## BaCrS<sub>2</sub> in P4/nmm, tetragonal, substitutional aluminum impurity at the chromium site (Al<sub>Cr</sub>), substitution level 1/8
GGA-PBEsol results
substitutional energy: -0.8 eV

## CaMgCu<sub>2</sub>P<sub>2</sub> in P-3m1, trigonal, (11-20) facet, 3.9 Å slab
LDA results
remark: doubtful: it includes the strain energy of another functional's geometry
surface energy σ: 1.1 J/m^2